Computed values

HSE06 ΔSCF gives a Ge atom (bonded to 4 O at 1.71 to 1.85 Å; 2.3 Å from the defect's centre; 3.3 Å into the amorphous GeO2 from the interface) at interstitial H (charge +1; 1.7 Å into the amorphous GeO2 from the interface) in a stack of GeO2 on (001) germanium (remark: atoms' shifts narrowly missed their lab check; one small model of the interface; includes this model's interface dipole) a binding-energy shift of the Ge 2p photoemission line from its mean position in the defect-free Ge interior of 3.21 eV.